When cubic TaZrBa2O6 [#225] is calculated with DFT-HSE06, the density of states N(E) averaged over approximately EF ± 0.4 eV is 0.171 states/eV per atom, the Voigt–Reuss–Hill shear modulus is 93.45 GPa, the polycrystalline Young's modulus (Hill) is 238.8 GPa, the second-order elastic constant C11 is 344.7 GPa, the second-order elastic constant C12 is 95.96 GPa and the second-order elastic constant C44 is 77.08 GPa. When I replacing Se (I(Se)) in orthorhombic Sc4As3Se [#65] (substitution level 1/4) is calculated with DFT-r2SCAN, the density of states N(E) averaged over approximately EF ± 0.4 eV is 0.313 states/eV per atom. When monoclinic Ni2Co3O8 [#12] is calculated with r2SCAN+rVV10, the density of states N(E) averaged over approximately EF ± 0.4 eV is 0.423 states/eV per atom, the spin polarization P close to the Fermi level is 14.09 % and the largest local magnetic moment (spin contribution) is 1.435 Bohr magnetons. When rhombohedral V7Nb7Ta7C13P [#146] is calculated with DFT (LDA), the density of states N(E) averaged over approximately EF ± 0.4 eV is 0.492 states/eV per atom. We ran DFT-HSE06 on a neutral Se-on-Sn antisite (next to 4 Se and 2 Te) in Sn3TeSe3 [P21/m] (28-atom cell) and found that its density of states N(E) averaged over approximately EF ± 0.4 eV is 0.323 states/eV per atom. When Te substituting for Ta (site 1 of 2) in 4Hb-TaS2 [P63/mmc] (25% Te) is calculated with rVV10, the density of states N(E) averaged over approximately EF ± 0.4 eV is 0.510 states/eV per atom. When Sn replacing Ga (Sn(Ga)) in tetragonal GaCoFe4 [#123] (substitution level 1/4) is calculated with BLYP, the density of states N(E) averaged over approximately EF ± 0.4 eV is 0.874 states/eV per atom, the spin polarization P close to the Fermi level is -42.10 %, the net spin magnetization integrated over the cell is 42.71 Bohr magnetons and the largest local magnetic moment (spin contribution) is 2.622 Bohr magnetons. When a neutral N interstitial defect (N(i)) in tetragonal GaPt6Ti [#123] (32-atom simulation cell) is calculated with DFT-HSE06, the density of states N(E) averaged over approximately EF ± 0.4 eV is 0.365 states/eV per atom. When Ca replacing Y (Ca(Y)) (next to 12 Si) in hexagonal RhY2Si3 [#194] (substitution level 1/8) is calculated with OFR2, the density of states N(E) averaged over approximately EF ± 0.4 eV is 0.329 states/eV per atom. When a neutral C interstitial in Bi4As3 [R-3m] (28-atom cell) is calculated with HISS, the density of states N(E) averaged over approximately EF ± 0.4 eV is 0.424 states/eV per atom. We ran DFT-r2SCAN on tetragonal Cu2AuPt9 [#123] and found that its density of states N(E) averaged over approximately EF ± 0.4 eV is 0.830 states/eV per atom. When As substituting for Ge in HfPdGe [P63mc] (1 in 12) is calculated with GAM (remark: doubtful: it relaxed to a cell whose proportions differ from the given one's by over 8%), the density of states N(E) averaged over approximately EF ± 0.4 eV is 0.586 states/eV per atom. When Zn substituting for Ga in TaRuRhGa [I-4m2] (1 in 8) is calculated with r2SCAN+SOC, the density of states N(E) averaged over approximately EF ± 0.4 eV is 0.311 states/eV per atom. We ran optB86b-vdW on Pt replacing Co (Pt(Co)) (14-fold site) in monoclinic Al6Co5 [#12] (substitution level 1/15) and found that its density of states N(E) averaged over approximately EF ± 0.4 eV is 0.448 states/eV per atom. When a neutral C monovacancy (V(C)) (site 1 of 4) in orthorhombic SnSi5C4Ge2 [#25] (48-atom simulation cell) is calculated with GFN1-xTB (tight binding), the density of states N(E) averaged over approximately EF ± 0.4 eV is 0.074 states/eV per atom. When a neutral Pt monovacancy (V(Pt)) (site 3 of 4) in tetragonal Pt9RuMg2 [#123] (24-atom simulation cell) is calculated with rev-vdW-DF2, the density of states N(E) averaged over approximately EF ± 0.4 eV is 0.972 states/eV per atom.